First-principles data

Q: What does r2SCAN+rVV10 give for NbTe₂Cl₆ [C2/m, monoclinic]?
A: The magnetic moment per atom is 0.0 μB per atom.

Q: What does r2SCAN+rVV10 give for RbCr2SbSe2 [P-6m2]?
A: The magnetic moment per atom is 0.0 μB per atom.

Q: What does r2SCAN give for LiSr2GaGe2 [Fmmm]?
A: The magnetic moment per atom is 0.0 μB per atom.

Task: estimate the r2SCAN+U result for NiO(OH) [P-3m1].
Answer: magnetic moment per atom 0.2 μB per atom

Q: What does r2SCAN give for LaPtGe2 [Cmcm]?
A: The magnetic moment per atom is 0.0 μB per atom.

Q: What does r2SCAN give for antifluorite Mg₂C?
A: The enthalpy of formation is 0.2 eV/atom.

Q: What does r2SCAN give for TlNbWO₆ [Ima2, orthorhombic]?
A: The density ρ is 6.73 g/cm3, the energy relative to the most stable decomposition products is -21 meV/atom and the E_coh is 6.09 eV/atom.

Task: estimate the DD-r2SCANH result for Ca(HSO₄)₂·H₂O [C2/c, monoclinic].
Answer: calculated band gap 10.8 eV

Task: estimate the PET-OMat, harmonic (on a structure that the potential relaxed and DFT didn't) result for MnB₂O₄ [I4̄, tetragonal].
Answer: frequency of the softest zone-centre optic mode with a machine-learning interatomic potential (negative when imaginary) 171 cm^-1, ML-potential frequency of the top Gamma-point phonon excluding the LO shift 958 cm^-1, MLIP-predicted frequency of the softest cell-doubling mode (negative for an unstable mode) 68 cm^-1, imaginary soft-mode frequency from an ML potential (most negative value, 0 if none) 0 cm^-1, phonon ω_max (MLIP) 1133 cm^-1 and average phonon frequency from a machine-learning interatomic potential 570 cm^-1

Q: What does r2SCAN give for Li5PSe [R3m]?
A: The average volume per atom is 15 A^3/atom.

Task: estimate the r2SCAN+rVV10 result for LaPtSb [P6₃mc, hexagonal].
Answer: enthalpy of formation -1.3 eV/atom

Q: What does PBE give for Sc2AuSi2 [I4/mmm]?
A: The enthalpy of formation is -0.2 eV/atom.

Q: What does PBE give for Li₃Ni₂Ga₃ [Pn3̄m, cubic]?
A: The magnetic moment per atom is 0.0 μB per atom.

Task: estimate the r2SCAN result for Li₂Cu₃Al [P4/mmm, tetragonal].
Answer: average volume per atom 13 A^3/atom

Q: What does r2SCAN give for cryolite-type Na₃ScCl₆?
A: The density ρ is 2.31 g/cm3, the energy relative to the most stable decomposition products is -2 meV/atom and the E_coh is 3.75 eV/atom.

Task: estimate the r2SCAN result for Pb2CrOsO6 [R-3].
Answer: average volume per atom 12 A^3/atom